DFT results

## monoclinic ScVO$_8$Se$_2$ in P2$_1$/c
r²SCAN results
number of electrons in occupied 3d states per Sc atom: 1.1
DOS-weighted average of E − E$_{VBM}$ over occupied Sc 3d states: -3.20 eV
number of electrons in occupied 3d states per V atom: 2.9
DOS-weighted average of E − E$_{VBM}$ over occupied V 3d states: -3.17 eV
number of electrons in occupied 4p states per Se atom: 2.1
DOS-weighted average of E − E$_{VBM}$ over occupied Se 4p states: -4.91 eV

## tetragonal intermetallic Dy$_2$CoGa$_8$ in P4/mmm
r²SCAN results
number of electrons in occupied 4p states per Ga atom: 2.0
occupied Ga 4p band center relative to the Fermi level: -3.58 eV

## monoclinic intermetallic Ba$_3$Pt$_4$Ga$_2$ in C2/m
r²SCAN results
number of electrons in occupied 5p states per Ba atom: 6.0
occupied Ba 5p band center relative to the Fermi level: -13.72 eV
number of electrons in occupied 5d states per Pt atom: 9.2
occupied Pt 5d band center relative to the Fermi level: -2.97 eV
number of electrons in occupied 4s states per Ga atom: 1.4
occupied Ga 4s band center relative to the Fermi level: -6.59 eV

## tetragonal Ca$_2$MnIr$_4$P$_3$ (calcium manganese iridium phosphide) in P$\bar{4}$m2
r²SCAN results
number of electrons in occupied 3d states per Mn atom: 5.7
occupied Mn 3d band center relative to the Fermi level: -2.86 eV
number of electrons in occupied 5d states per Ir atom: 8.1
occupied Ir 5d band center relative to the Fermi level: -3.45 eV
number of electrons in occupied 3p states per P atom: 3.7
occupied P 3p band center relative to the Fermi level: -5.23 eV

## Rb2ThF6 in P-62m
r²SCAN results
number of electrons in occupied 4p states per Rb atom: 6.0
DOS-weighted average of E − E$_{VBM}$ over occupied Rb 4p states: -6.55 eV
number of electrons in occupied 6d states per Th atom: 1.1
DOS-weighted average of E − E$_{VBM}$ over occupied Th 6d states: -2.12 eV
number of electrons in occupied 5f states per Th atom: 0.5
DOS-weighted average of E − E$_{VBM}$ over occupied Th 5f states: -1.28 eV

## monoclinic Ag$_3$VS$_4$ (silver vanadium sulfide) in C2/c
r²SCAN results
number of electrons in occupied 4d states per Ag atom: 9.8
DOS-weighted average of E − E$_{VBM}$ over occupied Ag 4d states: -3.58 eV
number of electrons in occupied 3d states per V atom: 3.7
DOS-weighted average of E − E$_{VBM}$ over occupied V 3d states: -2.82 eV
number of electrons in occupied 3p states per S atom: 4.7
DOS-weighted average of E − E$_{VBM}$ over occupied S 3p states: -3.00 eV

## HfFe4Ni15 in P4/mmm
r²SCAN results
number of electrons in occupied 5d states per Hf atom: 3.3
occupied Hf 5d band center relative to the Fermi level: -3.45 eV
number of electrons in occupied 3d states per Fe atom: 6.5
occupied Fe 3d band center relative to the Fermi level: -3.86 eV
number of electrons in occupied 3d states per Ni atom: 8.8
occupied Ni 3d band center relative to the Fermi level: -2.42 eV

## monoclinic Y$_2$CoPdO$_6$ (yttrium cobalt palladium oxide) in P2$_1$/c
r2SCAN+U results
number of electrons in occupied 2p states per O atom: 5.0
DOS-weighted average of E − E$_{VBM}$ over occupied O 2p states: -2.99 eV

## MgNiRhZn in F-43m
r²SCAN results
number of electrons in occupied 3d states per Ni atom: 9.1
occupied Ni 3d band center relative to the Fermi level: -1.30 eV
number of electrons in occupied 4d states per Rh atom: 8.9
occupied Rh 4d band center relative to the Fermi level: -2.12 eV
number of electrons in occupied 3d states per Zn atom: 10
occupied Zn 3d band center relative to the Fermi level: -6.84 eV

## orthorhombic NiVTe$_2$ (nickel vanadium telluride) in Pmna
r2SCAN+rVV10 results
number of electrons in occupied 5p states per Te atom: 4.3
occupied Te 5p band center relative to the Fermi level: -3.56 eV

## monoclinic Pd$_8$AgTe$_2$ (palladium silver telluride) in C2/m
r²SCAN results
number of electrons in occupied 5p states per Te atom: 3.9
occupied Te 5p band center relative to the Fermi level: -4.95 eV

## LaScSn in I4/mmm
r²SCAN results
number of electrons in occupied 5s states per Sn atom: 1.4
occupied Sn 5s band center relative to the Fermi level: -7.25 eV
number of electrons in occupied 5p states per Sn atom: 3.2
occupied Sn 5p band center relative to the Fermi level: -1.87 eV

## rhombohedral Na$_3$NiRh$_3$S$_8$ (sodium nickel rhodium sulfide) in R$\bar{3}$m
r²SCAN results
number of electrons in occupied 3d states per Ni atom: 8.5
DOS-weighted average of E − E$_{VBM}$ over occupied Ni 3d states: -2.66 eV
number of electrons in occupied 4d states per Rh atom: 7.8
DOS-weighted average of E − E$_{VBM}$ over occupied Rh 4d states: -2.42 eV
number of electrons in occupied 3p states per S atom: 4.6
DOS-weighted average of E − E$_{VBM}$ over occupied S 3p states: -3.22 eV

## tetragonal Zn$_2$Pt$_2$NiTi$_2$Mg in P$\bar{4}$m2
r²SCAN results
number of electrons in occupied 3d states per Zn atom: 10
occupied Zn 3d band center relative to the Fermi level: -7.40 eV

## tetragonal intermetallic Ni$_9$IrPt$_2$ in P4/mmm
r²SCAN results
number of electrons in occupied 3d states per Ni atom: 8.7
occupied Ni 3d band center relative to the Fermi level: -2.32 eV
number of electrons in occupied 5d states per Ir atom: 8.1
occupied Ir 5d band center relative to the Fermi level: -3.47 eV
number of electrons in occupied 5d states per Pt atom: 9.1
occupied Pt 5d band center relative to the Fermi level: -3.93 eV

## trigonal RhSeCl in P3m1
r2SCAN+rVV10 results
number of electrons in occupied 4d states per Rh atom: 7.9
DOS-weighted average of E − E$_{VBM}$ over occupied Rh 4d states: -2.19 eV
number of electrons in occupied 4p states per Se atom: 4.1
DOS-weighted average of E − E$_{VBM}$ over occupied Se 4p states: -3.32 eV
number of electrons in occupied 3p states per Cl atom: 5.4
DOS-weighted average of E − E$_{VBM}$ over occupied Cl 3p states: -3.80 eV

## Ag2BeSiSe4 in I-4
r²SCAN results
number of electrons in occupied 4d states per Ag atom: 9.9
DOS-weighted average of E − E$_{VBM}$ over occupied Ag 4d states: -3.07 eV
number of electrons in occupied 3p states per Si atom: 2.3
number of electrons in occupied 4p states per Se atom: 4.6
DOS-weighted average of E − E$_{VBM}$ over occupied Se 4p states: -2.93 eV

## tetragonal intermetallic MgFeIr$_4$Ga$_2$ in P4/mmm
r²SCAN results
number of electrons in occupied 3d states per Fe atom: 6.4
occupied Fe 3d band center relative to the Fermi level: -4.04 eV
number of electrons in occupied 5d states per Ir atom: 8.2
occupied Ir 5d band center relative to the Fermi level: -3.07 eV
number of electrons in occupied 4s states per Ga atom: 1.2
occupied Ga 4s band center relative to the Fermi level: -8.02 eV

## monoclinic Hf$_2$CoGe$_2$ (hafnium cobalt germanide) in C2/m
r²SCAN results
number of electrons in occupied 4p states per Ge atom: 3.0
occupied Ge 4p band center relative to the Fermi level: -3.70 eV

## tetragonal intermetallic YSc$_3$Mg$_{12}$ in P4/mmm
r²SCAN results
number of electrons in occupied 4d states per Y atom: 3.0
occupied Y 4d band center relative to the Fermi level: -1.02 eV
number of electrons in occupied 3d states per Sc atom: 2.3
occupied Sc 3d band center relative to the Fermi level: -0.81 eV

## orthorhombic intermetallic GdNiAl$_4$ in Cmcm
r²SCAN results
number of electrons in occupied 5d states per Gd atom: 2.5
occupied Gd 5d band center relative to the Fermi level: -2.53 eV
number of electrons in occupied 4f states per Gd atom: 7.0
occupied Gd 4f band center relative to the Fermi level: -5.14 eV
number of electrons in occupied 3d states per Ni atom: 8.9
occupied Ni 3d band center relative to the Fermi level: -2.58 eV

## tetragonal Ca$_2$Pd$_4$Ga$_3$Ge (calcium palladium gallium germanide) in P$\bar{4}$m2
r²SCAN results
number of electrons in occupied 4d states per Pd atom: 9.3
occupied Pd 4d band center relative to the Fermi level: -3.59 eV
number of electrons in occupied 4s states per Ga atom: 1.3
occupied Ga 4s band center relative to the Fermi level: -6.59 eV
number of electrons in occupied 4p states per Ga atom: 2.3
occupied Ga 4p band center relative to the Fermi level: -2.93 eV

## Hf3Co2Pd2As4 in Pm
r²SCAN results
number of electrons in occupied 4s states per As atom: 1.5
occupied As 4s band center relative to the Fermi level: -12.22 eV
number of electrons in occupied 4p states per As atom: 3.7
occupied As 4p band center relative to the Fermi level: -4.38 eV

## hexagonal Pd$_6$Sb$_2$As in P$\bar{6}$2m
r²SCAN results
number of electrons in occupied 4d states per Pd atom: 9.3
occupied Pd 4d band center relative to the Fermi level: -3.39 eV
number of electrons in occupied 5s states per Sb atom: 1.6
occupied Sb 5s band center relative to the Fermi level: -10.36 eV
number of electrons in occupied 5p states per Sb atom: 3.3
occupied Sb 5p band center relative to the Fermi level: -4.73 eV